Simulation summary

According to vdW-DF-cx, CsAg2Cl2I (space group P21/m) has a calculated band-gap energy of 2.26 eV. According to B1WC, CsKBaMnBr6 (space group P3m1) (remark: doubtful: it includes the strain energy of another functional's geometry) has a ΔH_mix relative to Cs2BaMnBr6 (P-3m1) and K2BaMnBr6 (P-3m1) of 0.697 meV/atom.